brookite TiO₂(210) (Pbca, free-standing slab, 4 cation layers) (hkl in the 9.2 × 5.4 × 5.1 Å cell setting, 4 H₂O/73 Å² adsorbed on each face) was studied in LDA on r2SCAN+rVV10 geometries (remark: not checked against measurements; these methods wrongly put other TiO2 phases below rutile), where its energy above the bulk rutile polymorph (P42/mnm) plus free H₂O at 0 K equals -123.0 meV per cation and its energy of the parent bulk crystal relative to bulk rutile (P42/mnm) equals -31.7 meV per cation.
a free-standing α-PbO₂-type (Pbcn) GeO₂(100) slab with 6 cation layers (hkl in the 4.3 × 5.3 × 4.8 Å cell setting, 3 H₂O/25 Å² adsorbed on each face) was studied in one-shot HSE06 on r2SCAN+rVV10 orbitals and geometries (remark: not checked against measurements), where its energy above the bulk rutile polymorph (P42/mnm) plus free H₂O at 0 K equals -14.9 meV per cation and its energy of the parent bulk crystal relative to bulk rutile (P42/mnm) equals 115 meV per cation.